DFT results

## Ge(110) with a monolayer of H (one on each outermost Ge atom), etch step (*Ge)(*GeH)GeF2 + H2O(g) → (*GeH)GeF2(OH) + *GeH (H2O breaking the Ge-Ge back bond; once the site has reacted with 1 HF), in-plane cell area of 1.36 nm²
r2SCAN+rVV10 results
newly formed Ge–O bond distance in the product state: 1.77 Å
newly formed Ge–H bond distance in the product state: 1.53 Å